| Compound | Case | Method | Remark | Result |
|---|---|---|---|---|
| Si-O• defect near the SiO2/Si(001) interface in interface model 3 | 5.3 Å into the amorphous SiO2 from interface 1, total charge 0, reaction: O-H + H′2 → O-H′ + HH′ | DFT-r2SCAN | one path at one site in one model; the products have a lower arrangement; the same calculation in HSE06 missed its lab check | activation energy of the reverse reaction 2.82 eV; reaction energy (negative = exothermic) -0.06 eV |
| clean InAs(111)B-(2×2) surface | reaction SiH4(g) → SiH3* + H* (dissociative adsorption) at two atoms of one trimer (bare As and bare As), slab model with a 1.92 nm² lateral cell | r2SCAN+rVV10 | this method missed its lab check on barriers; other bonds change too | reverse reaction barrier 0.63 eV |